Computed values

## La3Ge5 in #190
r2SCAN results
E_f: -0.85 eV/atom